crystal & system & functional & remark & result \\
\hline
Mo_4/β-Si$_3$N$_4$(0001) (bare surface) & lowest form found, unreacted with the surface & HSE06+D3(BJ)//r²SCAN+rVV10 & the same calculation in r2SCAN+rVV10 missed its lab check; an atom lies within the surface; the intact adatom is only metastable; the surface is metastable, as it has a lower form & energy released per atom when isolated adatoms aggregate into the cluster (positive if exothermic) -0.15 eV \\
a 6-atom Ta cluster on monolayer WS2 & lowest form found, unreacted with the surface & DFT (PBEsol) & the same calculation in r2SCAN+rVV10 missed its lab check; the intact adatom is only metastable; rests on an intact structure that is metastable against reacting with the surface & energy released per atom when isolated adatoms aggregate into the cluster (positive if exothermic) 3.55 eV; energy cost of splitting off one atom as an isolated adatom 5.00 eV \\